Computed values

Sn(NMe2)4 adsorbed on bare Si(100), with buckled dimers (p(2×2)), molecular adsorbate, areal density 0.85 nm⁻² by HSE06-D3//r2SCAN+rVV10 (remark: the same calculation in r2SCAN+rVV10 missed its lab check; at best metastable, as a reacted form is lower in r2SCAN+rVV10) -> adsorption energy (negative if bound) -2.14 eV
(0001) surface of β-Si$_3$N$_4$ bearing 6.0 NH$_2$ and 6.0 NH per square nanometer, band of the scissor of NH2 bonded to Si (one mode per cell) at the reacting site after the step N-H* + SiMe3Cl → N-SiMe3* + HCl, supercell cross-section 1.5 nm² by rev-vdW-DF2 (remark: such values missed their lab check in r2SCAN+rVV10; the product may have lower forms) -> harmonic wavenumber 1478 cm-1
slab model of the tetragonal ZrO$_2$ (110) surface (P42/nmc, free-standing, 6 cation layers), Miller indices refer to a 3.6 × 3.6 × 5.2 Å cell, 1 O per 26 Å² cell on each surface replaced by 2 Cl each by r2SCAN+rVV10 (remark: not checked against measurements; it may have no barrier to the lower form; only metastable; the k-mesh can miss a band edge) -> electron affinity (from the bulk band edge, face with the higher vacuum level) 4.45 eV, electron affinity (from the bulk band edge, face with the lower vacuum level) 4.42 eV
ZrO$_2$ (polar orthorhombic, No. 29) doped with Nb on 12.5% of cation sites and N on 6.25% of anion sites, zero external stress, random alloy modelled by one Zr$_{28}$Nb$_4$O$_{60}$N$_4$ SQS by r2SCAN+rVV10 -> mean Bader charge of Nb 2.76 e, mean Bader charge of Zr 2.68 e, mean Bader charge of O -1.33 e, mean Bader charge of N -1.54 e
bare Mo(110), reaction Hf(NMe2)4 → Hf(NMe2)3* + NMe2* (Hf(NMe2)4 = tetrakis(dimethylamido)hafnium) at a full inhibitor layer of butanethiol (bound by BuSH → C4H9S* + ½ H2; 5.9 per nm²), 1.54 nm² cell by r2SCAN+rVV10 (remark: not checked against measurements; a surface atom is drawn up, over an unknown barrier; from a constrained structure, not a true saddle) -> transition-state energy (relative to the separated reactants) 6.86 eV, activation barrier (from the adsorbed state) 7.47 eV, shift of the transition-state energy by the inhibitor (inhibited less uninhibited surface, each at its best site) 10.06 eV
a-Hf$_2$Si$_2$O$_5$N$_2$, reaction Hf-O + HF → Hf-F + H-O of one molecule with one Hf-O bond, cleavage of one 2.04 Å bond selected for a low-lying TS, attacked Hf coordinated to 2 N and 3 O, departing O to 3 Hf at 100° and 143° relative to the cleaved bond by rev-vdW-DF2 on r2SCAN+rVV10 geometries (remark: barely checked against measurements; a learned potential made the glass; probably about 0.2 eV too low, to judge by coupled cluster on molecules; the search is unsure in glasses with a metal; the attacked bond doesn't fully break) -> transition-state energy (relative to the free gas and the empty glass) -0.64 eV, activation barrier (from the molecule's lowest state beside the bond) 0.15 eV
a-InGaZnO$_4$ at a low density of 5.53 g/cm³, O atom (neighbours Zn at 1.92 Å (which has 5 O), In at 2.02 Å (5 O), In at 2.06 Å (4 O); 2.77 Å from the defect) at an O vacancy holding two H (charge 0; as two H on metals; the missing O was bonded to 1 In, 1 Ga and 1 Zn; nearest metals Zn at 2.6 Å, In at 2.6 Å, Ga at 2.7 Å, Zn at 2.9 Å and Zn at 3.2 Å) by r2SCAN (remark: not checked against measurements; a learned potential made the glass; with the core hole its sign may differ) -> initial-state O 1s binding-energy shift (relative to its element's mean in the defect-free film) -0.83 eV, initial-state O 1s binding-energy shift (relative to the same atom without the defect) -0.76 eV
the gas-phase reaction PH2I → PH + HI by ωB97M-V//PBE0-D3(BJ) (remark: not checked against measurements; spin-contaminated; the products need a change of spin) -> activation enthalpy at 298 K (one step) 282.4 kJ/mol, Gibbs energy of activation at 298 K and 1 bar (one step) 269 kJ/mol, Gibbs energy of activation at 500 K and 1 bar (one step) 261 kJ/mol, Gibbs energy of activation at 700 K and 1 bar (one step) 254 kJ/mol